Simulation summary

[hybrid DFT (HSE06)] Pd2Au7 [P-31m], nickel on the gold site (Ni_Au) (next to 6 Au and 6 Pd), 1-in-21 replacement: substitutional energy = 0.91 eV